Simulation summary

Compound  Space group  System  Functional  Remark  Substitution energy E_sub [eV]
tetragonal WO3  P4/ncc  Au_W center, 1/8 substitution  r2SCAN+rVV10  -  12.99
rhombohedral TiPd4Al3  R-3m  Sn_Al center (site 1 of 2), 1/12 substitution  mBEEF  doubtful: it includes the strain energy of another functional's geometry  1.51
c-Zr3N4  I-43d  In_Zr center, 1/12 substitution  r2SCAN+SOC  -  6.15
trigonal ScIn2N3  P-3m1  Ti_Sc center, 1/4 substitution  mBEEF  doubtful: it includes the strain energy of another functional's geometry  1.84